V<sub>3</sub>AsO<sub>8</sub> (P-42<sub>1</sub>m)
functional: r2SCAN+U
enthalpy of formation: -2.20 eV per atom

PbCu6O8 (Fm-3m)
functional: r2SCAN+U
density: 5.99 g/cm³
decomposition energy ΔE<sub>d</sub> (compound minus competing phases): 22 meV per atom
expt.: density = 6.1 g/cm³ (murdochite, calculated from unit cell, X-ray)

CaBe<sub>5</sub>P<sub>4</sub> (P6<sub>3</sub>mc)
functional: r²SCAN
enthalpy of formation: -0.55 eV per atom

MgAlSb (Cm)
functional: r2SCAN+rVV10
density: 3.88 g/cm³
decomposition energy ΔE<sub>d</sub> (compound minus competing phases): 56 meV per atom
cohesive energy: 3.06 eV per atom
DOS at E<sub>F</sub>: 0.12 per eV per atom

YTi3Mo2Fe12 (P-62m), (10-11) surface
functional: r²SCAN
γ<sub>surf</sub>: 2.28 J m-2

Zn<sub>3</sub>O<sub>2</sub>Te (P1)
functional: r2SCAN+rVV10
V/N: 17.2 Å3/atom

ScSn<sub>2</sub>SbS<sub>6</sub> (P-1)
functional: HSE06+D3
enthalpy of formation: -0.80 eV per atom

LiNi3O4 (Cmmm), (100) surface
functional: r²SCAN
γ<sub>surf</sub>: 0.92 J m-2

Na4Sn2OsVO12 (No. 2)
functional: r²SCAN
rigidity modulus: 87 GPa
Young's modulus of elasticity: 216 GPa

Co<sub>4</sub>NiIr<sub>5</sub> (P2/c)
functional: r²SCAN
K<sub>0</sub>: 278 GPa

Zr<sub>3</sub>CoZn (P4mm)
functional: r²SCAN
remark: the magnetic order is undecided
net magnetization: 0.09 μB per atom

Cu<sub>2</sub>FeAlO<sub>5</sub> (Cmcm)
functional: r2SCAN+U
calculated band-gap energy: 0.00 eV

CoBi3 (P-3)
functional: r2SCAN+rVV10
enthalpy of formation: 0.13 eV per atom

LaSbO<sub>4</sub> (P2<sub>1</sub>/c)
functional: r2SCAN+rVV10
V/N: 14.5 Å3/atom

SnTeS<sub>4</sub> (P2/m)
functional: r2SCAN+rVV10
density: 4.33 g/cm³
decomposition energy ΔE<sub>d</sub> (compound minus competing phases): 57 meV per atom
cohesive energy: 3.25 eV per atom

KFeO2 (I-42d), (101) surface
functional: r²SCAN
remark: may be polar
γ<sub>surf</sub>: 0.86 J m-2

Mg<sub>3</sub>IrO<sub>6</sub> (P-31c)
functional: r²SCAN
remark: the magnetic order is undecided
net magnetization: 0.00 μB per atom

TiWN3 (R3m)
functional: r²SCAN
enthalpy of formation: -0.98 eV per atom

Ca2TiReO6 (No. 2)
functional: r²SCAN
enthalpy of formation: -2.83 eV per atom

Pt3CTe (P21/c)
functional: r2SCAN+rVV10
net magnetization: 0.00 μB per atom

Ti7Co5B6 (P6/mmm)
functional: r²SCAN
calculated band-gap energy: 0.00 eV

Ga<sub>2</sub>NbO<sub>5</sub> (Cc)
functional: r²SCAN
density: 5.50 g/cm³
decomposition energy ΔE<sub>d</sub> (compound minus competing phases): 38 meV per atom
cohesive energy: 5.62 eV per atom

YFeSc<sub>2</sub>O<sub>6</sub> (Ibca)
functional: r2SCAN+U
calculated band-gap energy: 2.85 eV

Ca<sub>3</sub>LaHfTa<sub>3</sub>O<sub>14</sub> (R-3m)
functional: r²SCAN
net magnetization: 0.00 μB per atom

BaV<sub>2</sub>O<sub>2</sub>F<sub>8</sub> (P-1)
functional: G0W0 from r2SCAN
smallest direct energy gap from single-shot GW with r²SCAN orbitals and eigenvalues: 7.92 eV
ΔE<sub>g</sub> (direct minus fundamental, G0W0 from r²SCAN): 0.00 eV

Mo<sub>5</sub>Mn<sub>6</sub>Si<sub>8</sub> (Pnma)
functional: r²SCAN
K<sub>0</sub>: 169 GPa

ZnSnSb2 (P3m1)
functional: r2SCAN+rVV10
V/N: 31.0 Å3/atom

Cu2PdGeO5 (P2/m)
functional: r²SCAN
remark: the magnetic order is undecided
net magnetization: 0.10 μB per atom

Li<sub>2</sub>V(PO<sub>4</sub>)F<sub>2</sub> (Pna2<sub>1</sub>)
functional: r2SCAN+U
K<sub>0</sub>: 63 GPa

Zn<sub>3</sub>Te<sub>2</sub>Se (Cc)
functional: r2SCAN+rVV10
V/N: 26.1 Å3/atom

Li<sub>2</sub>AgF<sub>6</sub> (P4<sub>2</sub>/mnm)
functional: r²SCAN
density: 3.89 g/cm³
decomposition energy ΔE<sub>d</sub> (compound minus competing phases): -3 meV per atom
cohesive energy: 3.23 eV per atom

Mn<sub>2</sub>Te<sub>3</sub> (P-31c)
functional: r2SCAN with spin-orbit coupling, self-consistent
K (self-consistent r2SCAN+SOC): 3.29 MJ/m³
magnetocrystalline anisotropy energy (MAE) per magnetic atom from self-consistent r²SCAN calculations: 1.371 meV